- GaAlAs2 (space group Pmn21), (1 1 0) facet, 10.8 Å film: LDA (remark: doubtful: it includes the strain energy of another functional's geometry) surface energy γ 1.18 J/m²
- GaBSb2 (space group P3m1), (11-20) facet, 6.0 Å film: optB88-vdW (remark: doubtful: it includes the strain energy of another functional's geometry) surface energy γ 0.42 J/m²
- TaNbN2 (space group P-6m2), (11-20) facet, 4.4 Å film: LDA surface energy γ 3.54 J/m²
- Mg2CdO3 (space group P-3m1), (10-10) facet, 10.8 Å film: GGA-PBEsol (remark: doubtful: it includes the strain energy of another functional's geometry) surface energy γ 2.63 J/m²